Computed values

monoclinic HfZrO₄ (#7), hafnium-site gold, polar orthorhombic phase, Hf and Zr in alternate (001) planes, charge -1, atom: Au with 4 O at 2.00 to 2.08 Å, part of the defect
functional: r²SCAN ΔSCF
remark: such values missed their lab check, which had only other elements; the frozen core may make Au's shifts too large
Au 4f binding energy minus that of gold substituting for hafnium in charge state -3: 2.35 eV
Au 4f BE shift due to initial-state effects, relative to the Au-on-Hf defect at q = -3: 2.82 eV
final-state contribution to the Au 4f core-level shift relative to Au on the Hf site in charge state -3: -0.47 eV

diamond cubic Si, gold interstitial, charge +1, atom: Au with 6 Si at 2.45 to 2.46 Å, part of the defect
functional: PBEsol ΔSCF on r²SCAN geometries
remark: such values missed their lab check, which had only other elements; the reference defect: the ground state's spin is unsure; one k-point can split like atoms by about 0.3 eV; the frozen core may make Au's shifts too large; less sure, as charge may have moved towards the hole
Au 4f binding energy minus that of gold substituting for silicon in charge state -1: 1.50 eV

α-quartz SiO₂ (#154), silicon-site gold, charge -1, atom: Au with 4 O at 1.94 to 1.96 Å, part of the defect
functional: HSE06 ΔSCF on r²SCAN geometries
remark: such values missed their lab check, which had only other elements; the frozen core may make Au's shifts too large
Au 4f binding energy minus that of gold substituting for silicon in charge state -3: 5.84 eV

alpha-Al₂O₃, gold interstitial, charge +1, atom: Au with 4 O at 2.03 to 2.61 Å, part of the defect
functional: r²SCAN ΔSCF
remark: such values missed their lab check, which had only other elements; the frozen core may make Au's shifts too large
Au 4f binding energy minus that of gold substituting for aluminum in charge state -2: 1.31 eV
Au 4f BE shift due to initial-state effects, relative to the Au-on-Al defect at q = -2: 1.34 eV
final-state contribution to the Au 4f core-level shift relative to Au on the Al site in charge state -2: -0.03 eV

beta-Ga₂O₃ (#12), gallium-site gold, charge 0, on the Ga site with 6 O at 1.94 to 2.07 Å, atom: Au with 6 O at 2.00 to 2.49 Å, part of the defect
functional: PBEsol ΔSCF on r²SCAN geometries
remark: such values missed their lab check, which had only other elements; the frozen core may make Au's shifts too large; less sure, as charge may have moved towards the hole
Au 4f binding energy minus that of gold substituting for gallium in charge state -2: 2.69 eV